Simulation summary

DFT (r2SCAN) predicts that an ordered alloy with P on 1 of 8 N sites in TiN (titanium nitride) (Fm-3m) (neutral Ti8N7P cell of symmetry Fm-3m, in tension along [100], other stresses relaxed) has a shortest Ti–N bond length at peak stress among bonds present in the unstrained crystal of 1.97 Å, a length of the longest original Ti–N bond at the stress maximum of 2.50 Å, a shortest Ti–P bond length at peak stress among bonds present in the unstrained crystal of 2.27 Å and a length of the longest original Ti–P bond at the stress maximum of 2.67 Å.